{"formula": "IrPt", "sg": "P4/mmm", "xc": "GGA-PBE", "calculated band gap [eV]": 0.00}
{"formula": "Y2Sc2InN5", "sg": "R3m", "case": "neutral Sc on the Y site (site 1 of 2), cell size N_atoms = 30", "xc": "HSEsol", "calculated widest DOS gap near the Fermi level E_F [eV]": 1.485, "calculated ε(lowest unoccupied) − ε(highest occupied) [eV]": 1.485}
{"formula": "Zr2TiN3", "sg": "P-3m1", "case": "(10-10) slab, slab thickness = 8.2 Å", "xc": "GGA-PBE", "remark": "doubtful: it includes the strain energy of another functional's geometry", "surface energy [J m⁻²]": 2.75}
{"formula": "ordered Sn0.25Si0.75", "sg": "Fmm2", "case": "(010) slab, H-terminated 4.8 Å slab", "xc": "HSE06@PBE", "calculated lowest direct bandgap [eV]": 2.511}
{"formula": "B2 LuAu", "case": "(110) slab, slab thickness = 14.8 Å", "xc": "PET-OMat-S (machine-learned potential)", "surface energy [J m⁻²]": 0.95}
{"formula": "ThAsTe", "sg": "P4/nmm", "xc": "r²SCAN", "atomic volume [Å^3/atom]": 27.7}
{"formula": "In5N2P2As", "sg": "I-4m2", "case": "(100) slab, slab thickness = 5.9 Å", "xc": "SevenNet-0 (machine-learned potential)", "surface energy [J m⁻²]": 0.52}
{"formula": "GePb3C3Sn", "sg": "P3m1", "case": "(11-20) slab, slab thickness = 9.9 Å", "xc": "GGA-PBEsol", "electron affinity (EA) [eV]": 4.55}
{"formula": "Tl2ZnGeSe4", "sg": "I-42m", "xc": "DFT-LDA", "remark": "doubtful: it includes the strain energy of another functional's geometry", "enthalpy of formation [eV/atom]": -0.39}
{"formula": "LiAg2", "sg": "P2/m", "case": "(001) surface, 20.2 Å film", "xc": "DFT-LDA", "⟨d_NN⟩ [Å]": 2.686, "distance between the top and bottom atomic planes of the slab [Å]": 19.07, "min. internuclear distance [Å]": 2.548}
{"formula": "BaCaNb2O6", "sg": "P4/mmm", "xc": "r²SCAN", "mean density of states in a window of roughly ±0.4 eV centred on E_F [states/eV per atom]": 0.246}
{"formula": "ordered Mg0.6Zn0.4O", "sg": "R-3m", "case": "neutral Mg on the Zn site, 40 atoms per supercell, pure elements as reference", "xc": "DFT-LDA", "remark": "doubtful: it includes the strain energy of another functional's geometry", "formation energy E_f [eV]": -3.04}
{"formula": "Zr2CN", "sg": "C2/m", "xc": "GGA-PBE", "min. internuclear distance [Å]": 2.309}
{"formula": "C15 Laves phase BaPd2", "sg": "Fd-3m", "case": "Au substituting for Pd, 1 in 16", "xc": "MACE-MPA-0 (machine-learned potential)", "ΔE_sub [eV]": -0.23}
{"formula": "AgCuAs2Te2", "sg": "Pmn2_1", "case": "(100) slab, slab thickness = 6.5 Å", "xc": "PET-OMat-S (machine-learned potential)", "surface energy [J m⁻²]": 0.21}
{"formula": "cesium graphite (CsC8)", "sg": "P6/mmm", "case": "(10-10) slab, slab thickness = 4.3 Å", "xc": "GGA-PBEsol", "calculated band gap [eV]": 0.00, "observed": "bulk CsC8 (phase not stated): band gap = 0 eV (a metal, no gap)"}
{"formula": "MgZnSc4O8", "sg": "F-43m", "xc": "rigid-ion Morse (force field)", "Poisson's ratio (Hill)": 0.305, "polycrystalline longitudinal elastic wave velocity v_l [km/s]": 8.109, "S-wave velocity of the polycrystalline material [km/s]": 4.291, "Θ_D (elastic) [K]": 625.0}
{"formula": "hexagonal Mn3Ga", "sg": "P63/mmc", "case": "(0001) surface, 4.2 Å film", "xc": "GGA-PBEsol", "remark": "doubtful", "work function φ [eV]": 4.92}
{"formula": "NbCoNiSi2", "sg": "I-4m2", "xc": "GGA-PBEsol", "mean density of states in a window of roughly ±0.2 eV centred on E_F [states/eV per atom]": 0.660, "near-E_F spin polarization [%]": 14.17, "maximum local spin moment [Bohr magnetons]": 0.168}
{"formula": "Hf2CO", "sg": "R-3m", "case": "(10-10) slab, slab thickness = 4.7 Å", "xc": "GGA-PBEsol", "mean density of states in a window of roughly ±0.2 eV centred on E_F [states/eV per atom]": 0.463}
{"formula": "K2TaNbO6", "sg": "Fm-3m", "case": "neutral O vacancy, 30-atom cell", "xc": "GGA-PBEsol", "mean radial shift ⟨Δr⟩ of the defect's first neighbours (negative if inward) [Å]": 0.089, "largest host-atom relaxation distance [Å]": 0.113}
{"formula": "bismuth oxyselenide (Bi2O2Se)", "sg": "I4/mmm", "case": "neutral O vacancy, 25 atoms per supercell, pure elements as reference", "xc": "PBEsol+D3", "remark": "doubtful: it includes the strain energy of another functional's geometry", "formation energy E_f [eV]": 3.34}
{"formula": "O3-NaTiO2", "sg": "R-3m", "case": "neutral Ti vacancy, 28 atoms per supercell, pure elements as reference", "xc": "r²SCAN", "remark": "doubtful: it includes the strain energy of another functional's geometry", "formation energy E_f [eV]": 1.29}
{"formula": "GaB3Sb4", "sg": "P-43m", "xc": "WC", "compression modulus [GPa]": 87}
{"formula": "4H-silver", "sg": "P6_3/mmc", "case": "(0001) slab, slab thickness = 7.0 Å", "xc": "GGA-PBEsol", "⟨d_NN⟩ [Å]": 2.851, "distance between the top and bottom atomic planes of the slab [Å]": 4.637, "min. internuclear distance [Å]": 2.851}
{"formula": "MnCrGe2", "sg": "Fm-3m", "xc": "DFT-LDA", "calculated band gap [eV]": 0.00}
{"formula": "6R-calcium disilicide", "sg": "R-3m", "case": "neutral interstitial C, cell size N_atoms = 24", "xc": "GGA-PBEsol", "mean density of states in a window of roughly ±0.4 eV centred on E_F [states/eV per atom]": 0.207}
{"formula": "InGaAl2O6", "sg": "Cm", "xc": "vdW-DF-C09", "enthalpy of formation [eV/atom]": -2.49}
{"formula": "Li", "sg": "Fm-3m", "case": "(001) surface, 4.3 Å film", "xc": "GGA-PBE", "mean density of states in a window of roughly ±0.2 eV centred on E_F [states/eV per atom]": 0.619}
{"formula": "rhombohedral bismuth triiodide", "case": "freestanding sheet, 2-layer", "xc": "SevenNet-0+D3(BJ) (machine-learned potential)", "cleavage energy [J m⁻²]": 0.21}
{"formula": "HfZr2SnO8", "sg": "P-42m", "xc": "SevenNet-0 (machine-learned potential)", "remark": "doubtful: the cell and its end members may not have kept one structure", "ΔE_mix vs. P-42m HfZr3O8 and P-42m HfSn3O8 [meV/atom]": -6.266}
{"formula": "SiGe2C", "sg": "P-4m2", "xc": "PBE+D3", "mean density of states in a window of roughly ±0.4 eV centred on E_F [states/eV per atom]": 0.080}